Sn substituting for W at the (114)[1-10] symmetric tilt grain boundary in C11b WSi2, substituting on the most open W site, one solute atom per 0.82 nm² | DFT-r2SCAN (remark: not checked against measurements) | solute segregation energy, referenced to a substitutional site in bulk WSi2 (negative values favour segregation) -1.86 eV
the reaction HfCpNCl2* + H* → HfCpNCl* + HCl* on Hf/N-terminated HfN(100) | harmonic transition-state theory on optB88-vdW//rev-vdW-DF2 (remark: the same calculation in rev-vdW-DF2 missed its lab check on barriers; freeing the products takes more than this barrier; only an estimate, as no saddle converged; a reactant or product has no intact minimum) | base-10 logarithm of the per-site forward rate constant in s⁻¹ at 200 °C and unit coverages -11.4 | base-10 logarithm of the per-site forward rate constant in s⁻¹ at 300 °C and unit coverages -7.2 | base-10 logarithm of the per-site forward rate constant in s⁻¹ at 400 °C and unit coverages -4.3